DFT results

crystal & system & method & remark & net Bader charge of the selenium atom under attack [e] & partial charge (Bader) on the leaving Se [e] & atoms-in-molecules (AIM) net charge of the molecule's attacking hydrogen [e] & QTAIM charge of the transferred H atom [e] \\
\hline
GeSe$_{2}$ (amorphous) & reaction Se-Se + H2 → Se-H + H-Se of one molecule with one Se-Se bond, at one 2.41 Å bond picked for a low transition state, with the attacked Se bonded to 1 Ge and 1 Se, and the leaving Se to 1 Se and 1 Ge at an angle of 96° to the bond, in the product & r²SCAN+rVV10 & a learned potential made the glass; other bonds change too & -0.22 & -0.19 & 0.00 & -0.01 \\